DFT results

LaAl2 (P6/mmm) / r²SCAN (remark: another defect is cheaper) / energy of the cheapest swap of two unlike atoms: 3.48 eV
C40 VSi2 (P6422) / r²SCAN / energy of the cheapest swap of two unlike atoms: 4.19 eV
chalcopyrite CdGeAs2 (I-42d) / r²SCAN / energy of the cheapest swap of two unlike atoms: 1.29 eV
BaCu2Te2 (Pnma) / r²SCAN (remark: another defect is cheaper) / energy of the cheapest swap of two unlike atoms: 3.42 eV